DFT results

* OH⁻ + Si(O)H fragmentation channel in DEA to gaseous Si(O)H(OH): ωB97M-V//ωB97X-D3(BJ) (remark: not checked against measurements) 0 K thermochemical limit for the reaction 3.71 eV
* TaSi2 in P6222, Na on Si's site: PBEsol on r²SCAN geometries (remark: not checked against measurements) defect formation energy of dissolved Na, chemical potentials fixed by bulk Na and bulk Si 3.39 eV
* a-SiO₂ (4.1 OH/nm²), reaction O-H* + HfCl4 → O-HfCl3* + HCl at a full inhibitor layer of butanoic acid (bound by nPrCOOH + OH* → C4H7O2* + H2O; 3.4 per nm²), less one molecule per cell,, A = 1.45 nm², P = 10 Pa: transition-state theory on optB88-vdW//r²SCAN+rVV10 (remark: not checked against measurements; one patch of a glass that a learned potential made; the separated products may be too high; the slab has a lower form; with estimated vibrations) Arrhenius activation energy of the gaseous product's desorption step, 250 °C 0.52 eV, log10 of the desorption rate constant of the gaseous product in s⁻¹ at 250 °C 10.6
* monoclinic (P21/c) Hf0.5Zr0.5O2 with Sr on 3.12% of the cation sites and compensating vacancies on 1.56% of the O sites, clamped to the polar phase's (001) plane at +1% biaxial strain, in its own lowest orientation, one quasi-random Zr16Hf15SrO63 cell: r²SCAN+rVV10 β 98.9 deg, cell volume divided by the number of cation sites 35.05 Å³, average biaxial film stress σ_f (compressive negative) 3.1 GPa
* H_i near the a-HfO₂/a-SiO₂ interface, depth of 0.8 Å in amorphous SiO₂ from interface 1, 1 O neighbor(s) in charge state +1, 1 Hf neighbor(s) in charge state -1: HISS (remark: one site in one model; shallow levels aren't counted; includes a wider rearrangement of the stack) thermodynamically stable charge state with E_F at the valence band maximum of amorphous HfO₂ 1 e, charge state of lowest formation energy at the conduction band minimum of amorphous HfO₂ -1 e
* Al₀.₆₇Sc₀.₃₃N (wurtzite), B content 8.33% of cation sites, (0001) film, -2% biaxial strain, one Al₂₈Sc₁₆B₄N₄₈ SQS, lowest-barrier unconstrained switching path found, 48 f.u.: GGA-PBEsol (remark: not checked against measurements) energy barrier to polarisation reversal, ΔE_b 45.3 meV per formula unit
* amorphous phase of InGaZnO₄ (3 K/ps quench), Ga atom (bonded to 4 O; 2.03 Å from the defect) at an O vacancy holding one H (charge +1; as H on metal; the missing O was bonded to 1 In and 2 Ga; nearest metals Ga at 1.5 Å, Ga at 2.0 Å, In at 2.5 Å, In at 3.2 Å and Ga at 3.6 Å): r²SCAN (remark: not checked against measurements; a learned potential made the glass; includes a lasting rearrangement of the glass; without the cell's charged background, about 0.2 eV higher per unit of positive charge; with the core hole its sign may differ) ΔE_B(Ga 1s, initial state) with respect to the pristine-film Ga average 0.38 eV, initial-state Ga 1s core-level binding energy shift relative to the same atom in the defect-free structure 0.35 eV
* Cl-covered Si(100)-p(2×1) with all dimers doubly occupied (one Cl per dimer Si), Cl atom (in Cl2MoO2; bonded to Mo; one of 2 alike) of reacted MoO2Cl2 (turned into Cl3MoO2 (with Cl from the slab, on Si)), 0.85 nm⁻² coverage: HSE06 ΔSCF on r²SCAN+rVV10 geometries (remark: not checked against measurements; other products may be lower; less sure, as electrons probably drifted into a level that the hole pulls down) chemical shift ΔE_b of the chlorine 2p3/2 binding energy relative to chlorine bonded to molybdenum in MoO₂Cl₂ vapour -2.65 eV
* hydroxylated wurtzite ZnO(10-10), with 3.0 terminal OH, 3.0 bridging OH and 3.0 H2O per nm², band of the symmetric O-H stretch of hydrogen-bonded OH2 bonded to Zn (4 modes per cell), 1.3 nm² cell: r²SCAN+rVV10 (remark: such values missed their lab check in r2SCAN+rVV10) harmonic band position averaged over modes with intensities as weights 3031 cm^-1, harmonic frequency ω of the deuterated analog (D for H) 2201 cm^-1
* cubic boron arsenide in F4̄3m, Se at the As position, net charge +1 per defect, number density 1 x 10^20/cm^3, scattering by free charge carriers excluded: r²SCAN + T-matrix and Boltzmann transport (remark: this method missed its lab check on dopants that give free carriers) lattice thermal conductivity κ_L at room temperature in the mass-only approximation for defect scattering 1270 W/(m·K), LTC at room temperature with the defect modelled solely by changes in interatomic force constants 863 W/(m·K)
* amorphous SiO2 on rutile SnO2(101), O atom (bonded to 3 Sn at 2.05 to 2.06 Å; 5.7 Å into the rutile SnO2 from the interface) in a stack: HSE (remark: one small model of the interface) O IAO charge (ground state) -0.88 e
* clean TiN(100), reaction EtOH → C2H5O* + H* (by C-H scission, with the H going to the surface's N; EtOH = ethanol), 1.16 nm² of surface per supercell: optB88-vdW//r²SCAN+rVV10 (remark: r2SCAN+rVV10 missed its lab check on barriers) energy barrier with respect to the adsorbed state 1.32 eV, ΔE‡ relative to the separated reactants 0.45 eV
* the gas-phase dissociative ionization e⁻ + In(C5Me5)Me2 → InMe2 + C5Me5⁺ + 2 e⁻: ωB97M-V//ωB97X-D3(BJ) (remark: not checked against measurements) 0 K thermochemical limit for the reaction 9.14 eV
* isolated system of one neutral hydrogen atom and one neutral bromine atom, lowest-energy electronic solution found: scalar-relativistic r²SCAN HOMO energy at 0.6 Å -8.45 eV, HOMO energy at 0.7 Å -8.27 eV, HOMO energy at 0.8 Å -8.15 eV, HOMO energy at 0.9 Å -8.07 eV, HOMO energy at 1 Å -7.99 eV, HOMO energy at 1.1 Å -7.93 eV
* NH₂/NH-terminated amorphous Si₃N₄ (4.3 NH₂/nm², 4.3 NH/nm²), tricarbonyl(trimethylenemethane)ruthenium adsorbed on a full inhibitor layer of pivalic acid (bound by tBuCOOH + NH2* → C5H9O2* + NH3; 3.4 per nm²), less one molecule per cell,, 1.16 nm² of surface per supercell: transition-state theory on ωB97M-V//r²SCAN+rVV10 (remark: not checked against measurements; one patch of a glass that a learned potential made; the slab has a lower form; with estimated vibrations) Arrhenius activation energy of molecular desorption at 250 °C 0.71 eV, 150 °C rate constant for desorption as the intact molecule, as log10(k/s⁻¹) 9.1, 250 °C rate constant for desorption as the intact molecule, as log10(k/s⁻¹) 10.8, 350 °C rate constant for desorption as the intact molecule, as log10(k/s⁻¹) 11.8
* single Rh atom on a suspended 1T-PtSe₂ monolayer containing a single Pt vacancy: r²SCAN+rVV10 (remark: this method missed its lab check; may not be converged) energy at the top of the pass-through barrier, relative to the atom far from the sheet -3.23 eV, formation energy of the pass-through transition state, referenced to bulk Rh 2.55 eV, energy at the through-sheet saddle point with respect to an adatom on the defect-free sheet -0.30 eV
* the aqueous cleavage of the Si-O bond of Si(OH)3-OSi(OH)F2 (a cluster model of SiO2) by HF, 3 further explicit waters, etchant at 1 mol/L, associative path: B3LYP-D4/C-PCM (remark: this method missed its lab check) free energy rise between the two structures that determine the ωB97M-V barrier (25 °C) 36.4 kJ mol⁻¹
* clean (0001) facet of Ru, tetrakis(dimethylamido)hafnium adsorbed on a full inhibitor layer of acetylacetone (enol) (bound by Hacac → C5H7O2* + ½ H2; 2.5 per nm²), A = 1.57 nm², P = 10 Pa: transition-state theory on rev-vdW-DF2//r²SCAN+rVV10 (remark: not checked against measurements; with estimated vibrations) lg θ_eq for molecular adsorption at 250 °C, with no reactions considered -8.1
* dissociative electron ionisation of an isolated YCl₂Br molecule giving neutral YClBr, Cl⁺ and 2 outgoing electrons: B2GP-PLYP-D3(BJ)//ωB97X-D3(BJ) (remark: not checked against measurements) 0 K thermochemical limit for the reaction 18.11 eV
* the reaction AlH3* + RhCl3* → AlH3Cl* + RhCl2* on Al/Rh-terminated RhAl(110): r²SCAN+rVV10//rev-vdW-DF2 (remark: the same calculation in rev-vdW-DF2 missed its lab check; no saddle, as the path falls straight to the products) top of the proposed energy profile, referenced to the individually adsorbed reactants 0.04 eV
* the gas-phase reaction Ga(NEtMe)3 + H2O → Ga(NEtMe)2(OH) + HNEtMe: ωB97M(2)//PBE0-D3(BJ) (remark: not checked against measurements; the reactants first form a complex; the barrier from the reactants' complex may be much higher) ΔH‡ (298 K), one step, relative to separated reactants -24.9 kJ mol⁻¹
* Rh(cyclo[CH2CHCHCHCHCH])(EtCp) adsorbed on Rh(211): optB88-vdW//rev-vdW-DF2 (remark: the same calculation in rev-vdW-DF2 missed its lab check; a bond is so stretched that an adsorbate may be little more than its pieces; some starts fell apart, so it may be short-lived) formation energy referenced to solid Rh and gas-phase CH₄ and H₂ 9.06 eV
* H* on Mo(110) with 11.4 pre-adsorbed H* per nm², slab area 1.75 × 10⁻¹⁴ cm² per cell: r²SCAN+rVV10//rev-vdW-DF2 (remark: the same calculation in rev-vdW-DF2 missed its lab check on clean surfaces; the clean surface's cell may differ in width) adsorption energy difference from the bare surface (positive if weaker) -0.02 eV
* antipolar orthorhombic (Pbca) ZrO2 with La on 12.5% of the cation sites and compensating vacancies on 3.12% of the O sites, with the dopants filling adjacent cation planes in turn, normal to the polar phase's c axis, Zr₂₈La₄O₆₂ supercell, zero stress: GGA-PBEsol (remark: not checked against measurements; the antipolar phase is strongly distorted) relative energy with respect to the monoclinic phase -28.5 meV per formula unit